tetragonal ZnCoMn2 in P4/mmm, tetragonal was studied in r²SCAN, where its atomic volume equals 13 Å³ per atom.

Within r2SCAN+rVV10, tetragonal ordered PdSe0.5S0.5 in I4/mmm, tetragonal is found to have an atomic volume of 18 Å³ per atom.